Compound	Space group	System	Theory	Remark	Result
Au(111) under 1.5% of biaxial tension	-	-	PBEsol	-	WF 5.20 eV
Cu substituting for Si at the Σ5 (210)[001] symmetric tilt grain boundary in diamond-cubic Si	-	substituting for Si 1.9 Å from the boundary plane, charge 0, one solute atom per 0.99 nm²	r²SCAN	not checked against measurements	dopant or impurity segregation energy, bulk Si substitutional site as zero (negative if trapped) -0.07 eV
amorphous In-Ga-Zn oxide (In:Ga:Zn = 3:1:2)	-	O atom (bonded to 2 In and 1 Ga; 2.90 Å from the defect) at an O vacancy holding one H (charge +1; as H on metal; the missing O was bonded to 1 In, 1 Ga and 2 Zn; nearest metals Ga at 1.7 Å, In at 2.2 Å, Zn at 2.9 Å, Zn at 3.0 Å and Zn at 3.0 Å)	HSE06 on r2SCAN geometries	such values missed their lab check; a learned potential made the glass; includes a lasting rearrangement of the glass	nuclear quadrupole coupling constant C_Q of ¹⁷O 5.89 MHz
amorphous multicomponent oxide with In, Ga and Zn cations in a mole ratio of 5:1:6	-	Zn atom (bonded to 4 O; 3.82 Å from the defect) at an O vacancy (charge 0; the missing O was bonded to 2 In and 2 Zn; nearest metals Zn at 2.1 Å, In at 2.3 Å, Zn at 2.3 Å, In at 2.5 Å and Zn at 2.9 Å)	HSE06 on r2SCAN geometries	such values missed their lab check; a learned potential made the glass; it may ionize in a larger cell	C_Q(⁶⁷Zn) 20.5 MHz
gaseous CH2BrI⁺	-	doublet, rearranged, cation of: bromoiodomethane	ωB97X-D3(BJ)	-	C partial atomic charge (Hirshfeld) -0.03 e; Hirshfeld (stockholder) charge of each H atom 0.10 e; Br partial atomic charge (Hirshfeld) 0.29 e; I partial atomic charge (Hirshfeld) 0.53 e; Hirshfeld spin density on C 0.02; Hirshfeld spin population per H atom 0.00
(100) face of cubic TaN carrying 20.8 adsorbed chlorine atoms per nm², with no adsorbates beforehand	-	reaction HCl(g) → Cl(surface) + 1/2 H2(g), lateral cell area of 0.77 nm²	RPBE//r2SCAN+rVV10	not checked against measurements; a rebuilt layer, which a real surface needn't reach; r2SCAN+rVV10's magnetism here may be an artefact; the slab may be too thin; the starting surface has a lower form	mean energy of reaction for building up this coverage from zero -0.81 eV
hydroxylated (0001) surface of wurtzite ZnO with 5.6 bridging OH groups per nm²	-	reaction MoO2Cl2 → MoO2Cl* + Cl*, 1.08 nm² supercell, gas pressure 10 Pa	transition-state theory on r2SCAN+rVV10	this method missed its lab check on sticking probabilities; a higher saddle may lie on the way; a lower path may exist; includes a rearrangement of the surface; other bonds change too; the polar slab has an unscreened field; the product can fall back, so it assumes a further step that takes 1 s	log10 of the site-normalised net rate (s⁻¹) at 150 °C, parallel reactions not considered 0.5; log10 of the site-normalised net rate (s⁻¹) at 250 °C, parallel reactions not considered 0.5; log10 of the site-normalised net rate (s⁻¹) at 350 °C, parallel reactions not considered 0.5; log10 of the site-normalised net rate (s⁻¹) at 450 °C, parallel reactions not considered 0.5
dissociative electron attachment to gas-phase Fe(CO)(NO) producing Fe(NO)⁻ and CO	-	-	r2SCAN-D4//ωB97X-D3(BJ)	not checked against measurements	thermodynamic threshold energy at 0 K 0.74 eV
reaction V(OH)₄(g) + e⁻ → V(OH)₃⁺(g) + OH(g) + 2e⁻	-	-	r2SCAN-D4//ωB97X-D3(BJ)	not checked against measurements	thermodynamic threshold energy at 0 K 11.44 eV
Mo(110) with half a monolayer of O adsorbed at three-fold hollows in a (2×1) pattern	-	Al atom (bonded to 3 C, and to O of the surface) of intact adsorbed AlMe3, 0.89 nm⁻² coverage	r2SCAN+rVV10	at best metastable, as a reacted form is lower	minimum Al–C bond length 1.95 Å; largest bonded Al–C distance 2.17 Å; Al–O bond length to the surface 1.85 Å; Δz above the uppermost heavy atom of the adsorbate-free surface 1.7 Å
reaction Al(CH3CH(CH2)CH3)* + H* → Al* + CH3CH(CH3)CH3* on Al-terminated Al3Ti(110)	-	-	optB88-vdW//rev-vdW-DF2	this method puts whole depositions too far uphill	ΔE_rxn (species adsorbed separately) -0.07 eV
free-standing 1T-SnSe₂ monolayer with C at the Se site	-	-	r2SCAN+rVV10	depends on the cell's size; the same atoms are lower as another defect; not checked against measurements	formation energy when neutral (from graphite and solid Se) 4.58 eV
a-HfO₂ (6.7 OH/nm²)	-	reaction BuCCH → C6H9* + H* (by C-H scission; BuCCH = 1-hexyne), 1.19 nm² supercell, gas pressure 10 Pa	transition-state theory on r2SCAN+rVV10	this method missed its lab check on sticking probabilities; one patch of a glass that a learned potential made; with estimated vibrations	log10(A / s⁻¹) for the reaction from the adsorbed state at 250 °C 9.8; decadic logarithm of the rate coefficient in s⁻¹ for reaction out of the adsorbed state at 250 °C 0.6
a-TiO₂ (4.1 OH/nm²)	-	reaction O-H* + MoCl5 → O-MoCl4* + HCl at a full inhibitor layer of ethanol (bound by EtOH + OH* → C2H5O* + H2O; 4.1 per nm²), less one molecule per cell,, lateral cell area: 1.46 nm²	rev-vdW-DF2//r2SCAN+rVV10	not checked against measurements; from a constrained structure, not a true saddle; one patch of a glass that a learned potential made; the products lie above the transition state	ΔE_TS (vs. separated reactants) -0.27 eV; shift of the transition-state energy by the inhibitor, inhibited less uninhibited surface, each at its best site 0.44 eV
α-cristobalite SiO₂(101) with single silanols (one OH per surface Si) at 4.9 per nm²	-	reaction O-Hf(MeCp)2(OMe)* + H2O + H2O → O-Hf(MeCp)2(OH)* + MeOH + H2O (co-reactant's ligand exchange; following O-H* + Hf(MeCp)2Me(OMe) → O-Hf(MeCp)2(OMe)* + CH4; the grafted Hf is bonded to one O of the surface), 1.63 nm² slab cell	HSE06-D3(BJ)//r2SCAN+rVV10	r2SCAN+rVV10 missed its lab check on barriers; a higher saddle may lie on the way	activation energy from the adsorbed state 0.96 eV; relative energy of the transition state (zero = separated reactants) -0.23 eV; reverse barrier from the adsorbed products 0.16 eV; overall energy barrier including desorption (largest rise from any state to a later one) 1.49 eV
a-InGaZnO₄ obtained at a quenching rate of 3 K ps⁻¹	-	O atom (bonded to 2 In and 1 Ga; to 3 In and 1 Ga without the defect; 2.94 Å from the defect) at an O vacancy holding one H (charge +1; as H on metal; the missing O was bonded to 1 In, 1 Ga and 2 Zn; nearest metals Zn at 1.8 Å, In at 2.2 Å, Zn at 2.3 Å, Zn at 3.0 Å and Ga at 3.1 Å)	HSE06 on r2SCAN geometries	such values missed their lab check; a learned potential made the glass	nuclear quadrupole coupling constant C_Q of ¹⁷O 3.86 MHz
hydroxylated monoclinic ZrO₂(1̄11) with 4.5 bridging OH nm⁻²	-	reaction Zr(NMe2)4 → Zr(NMe2)3* + NMe2* (Zr(NMe2)4 = tetrakis(dimethylamido)zirconium) at a full inhibitor layer of (dimethylamino)trimethylsilane (bound by SiMe3(NMe2) + H* → SiC3H9* + C2H7N; 3.0 per nm²), 1.33 nm² supercell, gas pressure 10 Pa	transition-state theory on ωB97M-V//r2SCAN+rVV10	not checked against measurements; a higher saddle may lie on the way; from a constrained structure, not a true saddle; other bonds change too; with estimated vibrations	common logarithm of the rate coefficient for the reverse process (per second) at 250 °C -4.0
gaseous 4-MeOC6H4NH2	-	name: 4-methoxyaniline	B2GP-PLYP-D3(BJ)//ωB97X-D3(BJ)	-	vertical ionization energy 7.39 eV; adiabatic IE 6.99 eV
an isolated pair of neutral B and Ni atoms	-	lowest electronic state found, relative to the separate atoms	scalar-relativistic CCSD(T)	not checked against measurements	interatomic potential energy U(r) at r = 1.4 Å -1.943 eV
NiOCl → NiO + Cl (gas phase)	-	-	r2SCAN-D4//ωB97X-D3(BJ)	not checked against measurements	BDE at 0 K 3.77 eV
gas-phase reaction MoO2Br2 + Si(OH)2(OSiH3)2 → MoO2(OSi(OH)(OSiH3)2)Br + HBr	-	second reactant: a molecular model of a geminal silanol; surface modeled: silica	PBE0-D3(BJ)//ωB97X-D3(BJ)	not checked against measurements	heat of reaction ΔH at 298 K 4.5 kJ mol⁻¹
Si(001) with an overlayer of SiO₂	-	O atom (bonded to 2 Si at 1.63 Å with an angle of 127°; 2.7 Å from the defect's centre; 2.9 Å into the amorphous SiO2 from the interface) at a Si dangling bond (backed by three Si, a model of the Pb1 centre) with added OH (charge 0; 0.5 Å into the amorphous SiO2 from the interface) in a stack	r2SCAN ΔSCF on HSE06 geometries	atoms' shifts narrowly missed their lab check; one small model of the interface	O 1s chemical shift from the average binding energy in the bulk-like region of the amorphous SiO₂ in the absence of the defect 0.04 eV
amorphous In-Ga-Zn oxide (In:Ga:Zn = 2:2:1)	-	O atom (bonded to 1 In and 2 Ga at 1.82 to 2.20 Å), defect-free, quenched sample 1	r2SCAN with semicore states	such values missed their lab check; a learned potential made the glass	nuclear quadrupole coupling constant C_Q of ¹⁷O 5.59 MHz
corundum (aluminum oxide)	-	Pd_Al center, direction-averaged, q = +1, n_def = 1e20 cm⁻³, carrier-phonon scattering not included	r2SCAN + T-matrix and Boltzmann transport	this method missed its lab check on dopants that give free carriers; the defect's scattering is probably a little low	loss of lattice thermal conductivity (LTC) at 300 K 21 %; 300 K thermal resistivity rise due to defects 6.9 m K/kW
gas-phase dissociation MgH(NMe2) → Mg(NMe2) + H	-	-	PBE0-D3(BJ)//ωB97X-D3(BJ)	not checked against measurements	BDE at 0 K 2.77 eV
SrTiO₃/BaTiO₃ superlattice (perovskite structure, (111) orientation)	-	2 and 2 cation planes in turn, stress-free, space group Cm, pseudocubic axes a ≤ b ≤ c	PBEsol on r2SCAN+rVV10 geometries	not checked against measurements	avg. Sr Born effective charge (BEC, aa component) 2.59 e; site-averaged b-axis Born effective charge of strontium 2.59 e; ⟨Z*_cc⟩ of Sr 2.60 e; avg. Ba Born effective charge (BEC, aa component) 2.76 e; site-averaged b-axis Born effective charge of barium 2.76 e; ⟨Z*_cc⟩ of Ba 2.77 e
BMe3 adsorbed on bare Ge(100), with buckled dimers (p(2×2))	-	coverage 0.78 × 10¹⁴ cm⁻², molecular state	rev-vdW-DF2//r2SCAN+rVV10	the same calculation in r2SCAN+rVV10 missed its lab check	ΔE_ads (negative means binding) -0.43 eV
surface reaction Si₂H₆(ads) + Cl(ads) → SiH₃SiH₂(ads) + HCl(ads) on Si-terminated C49 TiSi₂(021) (a < c < b setting)	-	-	harmonic transition-state theory on r2SCAN+rVV10//rev-vdW-DF2	the same calculation in rev-vdW-DF2 missed its lab check on barriers; DFT didn't follow the whole path	log10 of the site-normalized forward rate constant in s⁻¹ at unit coverages, 200 °C 3.9; log10 of the site-normalized forward rate constant in s⁻¹ at unit coverages, 300 °C 5.4; log10 of the site-normalized forward rate constant in s⁻¹ at unit coverages, 400 °C 6.5; log10 k_b (s⁻¹ per site, unit coverages) at 300 °C 9.6
platinum dialuminide	#225	at stoichiometry	RPBE + transition-state theory with r2SCAN vibrations	the same calculation in r2SCAN missed its lab check on diffusion in compounds; a lower path may exist	activation energy for net-transport (not tracer) diffusion of Al at 300 °C 1.74 eV; log₁₀(D / cm² s⁻¹) for net Al transport at 100 °C (non-tracer) -25.0; log₁₀(D / cm² s⁻¹) for net Al transport at 300 °C (non-tracer) -16.7; log₁₀(D / cm² s⁻¹) for net Al transport at 400 °C (non-tracer) -14.5
aluminum arsenide	-	F_As center, q = +2, F relaxed off-site, no electron–phonon scattering	HSE06 (partly with r2SCAN force constants) + T-matrix and Boltzmann transport	the same calculation in r2SCAN missed its lab check on dopants that give free carriers; the defect's scattering is probably a little low	defect concentration for a 10% reduction in lattice thermal conductivity at 300 K 1.9e+18 cm^-3; defect concentration for a 50% reduction in lattice thermal conductivity at 300 K 2.3e+19 cm^-3
polar Pca2₁ HfO₂ with cation-site fractions of 12.5% Lu and 12.5% Nb	-	cell and ions relaxed to zero stress, single Hf₂₄Lu₄Nb₄O₆₄ SQS cell, single-domain state, 1 along the long axis, 3 along P measured from the fluorite phase	LDA	not checked against measurements	elastic stiffness coefficient c11 (Voigt notation) 403 GPa; elastic stiffness coefficient c22 (Voigt notation) 399 GPa; elastic stiffness coefficient c33 (Voigt notation) 380 GPa; elastic stiffness coefficient c23 (Voigt notation) 135 GPa; elastic stiffness coefficient c13 (Voigt notation) 127 GPa; elastic stiffness coefficient c12 (Voigt notation) 162 GPa
O vacancy near the interface of monoclinic-phase HfO₂(001) on an amorphous SiO₂ layer	-	0.2 Å into the monoclinic HfO2 from interface 1, total charge 0, reaction: the O vacancy + H2 → 2 H on its cations	r2SCAN + transition-state theory with a kT/h prefactor	one path at one site in one model; not checked against measurements	order of magnitude, log10(k/s⁻¹), of the forward rate with zero-point vibrational energy correction at 125 °C 2.9; order of magnitude, log10(k/s⁻¹), of the forward rate with zero-point vibrational energy correction at 400 °C 7.2; log10 of the reverse-reaction rate per second with zero-point vibrational energy correction, 125 °C -7.3; log10 of the reverse-reaction rate per second with zero-point vibrational energy correction, 400 °C 1.2